Computed values

In3GaP3Sb [Pm] by PET-MAD-S 1.6 (machine-learned potential) => polycrystalline shear modulus in the Voigt-Reuss-Hill approximation 29.16 GPa, E_VRH 75.16 GPa, νH 0.289, Vickers hardness (empirical model) 4.404 GPa, longitudinal acoustic velocity (polycrystalline average) 4.459 km/s, transverse acoustic velocity vT in polycrystalline form 2.431 km/s
LiF2 [P-1] by PBEsol+D3 => computed smallest direct gap 2.261 eV
KIrS2 [P3m1] by r2SCAN meta-GGA => atomic volume 21.9 Å³/atom
scandium indium nitride (ScIn3N4) [#215] by GGA-PBEsol => min. optical phonon freq. at Γ (imag. as negative) 113.5 1/cm
thallium iron sulfide (TlFeS2) [#12] by DFT-LDA (remark: not the ground state; doubtful) => enthalpy of formation -0.51 eV per atom
In4Bi2SbSe [#121] by GGA-PBEsol => elastic stiffness coefficient c33 44.41 GPa, elastic stiffness coefficient c44 12.05 GPa, maximum phonon frequency at Γ (simulation cell) 153.9 1/cm, mixing enthalpy with respect to I-42m In4Sb3Se and I-42m In4Bi3Se 6.240 meV atom⁻¹, νH 0.377, longitudinal acoustic velocity (polycrystalline average) 2.827 km/s
magnesium silver tin sulfide (MgAg2SnS4) [#111] by r2SCAN+D3(BJ)-ATM => enthalpy of formation -0.70 eV per atom
HgMg2S2Se [R3m] by DFT-LDA => atomic volume 24.3 Å³/atom
rubidium gallium hydride (RbGaH4) [#216], lattice parameters set to CsGaH4 values by GGA-PBEsol => computed smallest direct gap 4.783 eV
Ga2Al2B2Sb3P3 [#5] by r2SCAN meta-GGA => harmonic average of the effective mass of holes over crystal directions 0.234 m_e, maximum phonon frequency at Γ (simulation cell) 581.3 1/cm, mixing enthalpy with respect to Imm2 GaAlBP3 and Imm2 GaAlBSb3 53.09 meV atom⁻¹
scandium indium nitride (ScInN2) [#129] by rSCAN => harmonic average of the effective mass of holes over crystal directions 0.509 m_e
magnesium indium selenide (Mg2In2Se5) [#164] by PBEsol+D3(BJ) => computed smallest direct gap 0.545 eV
lithium magnesium zinc arsenide (Li2MgZnAs2) [#115] by GGA-PBEsol => cell parameter a 4.254 Å, lattice constant c 6.021 Å, mass per unit volume 3.863 g/cc, mean nearest-neighbour (NN) spacing 2.594 Å
intermetallic TaPtAl [#107] by GGA-PBEsol => direction-averaged ρλ 20.45 10⁻¹⁶ Ω m², in-plane ρλ product 17.61 10⁻¹⁶ Ω m², c-axis resistivity–mean free path product 30.21 10⁻¹⁶ Ω m², νH 0.314, longitudinal acoustic velocity (polycrystalline average) 4.768 km/s, transverse acoustic velocity vT in polycrystalline form 2.483 km/s
Zr3WSSe7 [#6] by rVV10 => electronic DOS in a window of about ±0.4 eV centered on the Fermi energy 0.467 states/eV per atom
titanium aluminum oxide (TiAlO3) [#148], (0001) in-plane biaxial strain of +0.5% by r2SCAN meta-GGA => cell parameter a 4.919 Å, lattice constant c 13.71 Å, mass per unit volume 4.260 g/cc, mean nearest-neighbour (NN) spacing 1.890 Å, d_min(O–first shell) 1.859 Å, distance from oxygen to the furthest atom in its first coordination sphere 2.105 Å
Th2NSbO [#156], lattice parameters set to Th2NAsO values by HSE06 hybrid DFT => computed electronic band gap 0.60 eV
silver gold tin antimonide (Ag2Au2SnSb) [#99] by GGA-PBEsol => electronic DOS in a window of about ±0.2 eV centered on the Fermi energy 0.317 states/eV per atom, polycrystalline shear modulus in the Voigt-Reuss-Hill approximation 22.83 GPa, E_VRH 63.74 GPa, elastic stiffness coefficient c11 123.1 GPa, elastic stiffness coefficient c12 89.87 GPa, elastic stiffness coefficient c13 89.66 GPa
GaAsSe4 [P-42c] by r2SCAN+D3(BJ) => enthalpy of formation -0.26 eV per atom
tantalum zinc gallium germanide (TaZnGaGe) [#119] by MACE-MPA-0 (machine-learned potential) => min. optical phonon freq. at Γ (imag. as negative) 63.76 1/cm
Ba2ZrS2Te2 [#139] by SevenNet-l3i5 (machine-learned potential) => atomic volume 31.9 Å³/atom
Pb2Zn2Se3Te [C2] by HSE06 hybrid DFT => enthalpy of formation -0.54 eV per atom
InTaF6 [Fm-3m] by GGA-PBEsol => bulk modulus B0 16 GPa
PbGe2Si2 [#160], lattice parameters set to SnGe2Si2 values by GGA-PBEsol (remark: without LO-TO splitting) => maximum zone-center phonon frequency (no LO-TO splitting) 386 1/cm